Computed values

* amorphous SiO2 with 4.1 OH per 100 Å² of surface, MoOCl4 adsorbed on a full inhibitor layer of butylphosphonic acid (bound by BuPO3H2 + OH* → PC4H10O3* + H2O; 3.4 per nm²), cell footprint 1.45 nm²: r2SCAN+rVV10 (remark: one patch of a glass that a learned potential made; the slab has a lower form) smallest separation between an Mo atom of the molecule and an O atom of an inhibitor 2.58 Å, Mo height of the precursor above the pristine layer's top heavy atom -2.4 Å, Bader net charge of the adsorbate -0.02 e
* NH2/NH-terminated amorphous Si3N4 (4.3 NH2/nm², 4.3 NH/nm²), MoCl5 adsorbed on a full inhibitor layer of HCOOH (bound by HCOOH + NH2* → CHO2* + NH3; 4.3 per nm²), cell footprint 1.16 nm²: r2SCAN+rVV10 (remark: one patch of a glass that a learned potential made; the slab has a lower form) smallest separation between an Mo atom of the molecule and an O atom of an inhibitor 2.19 Å, Mo height of the precursor above the pristine layer's top heavy atom 1.0 Å, Bader net charge of the adsorbate -0.08 e
* bare (110) face of tungsten, MoOF4 adsorbed on a full inhibitor layer of acetic acid (bound by AcOH → C2H3O2* + ½ H2; 7.4 per nm²), less one molecule per cell,, cell footprint 1.48 nm²: r2SCAN+rVV10 (remark: the inhibitors move aside, over an unknown barrier) smallest separation between an Mo atom of the molecule and an O atom of an inhibitor 2.12 Å, shortest oxygen–tungsten distance, from the molecule to the surface 2.02 Å, Mo height of the precursor above the pristine layer's top heavy atom -1.2 Å, Bader net charge of the adsorbate -1.47 e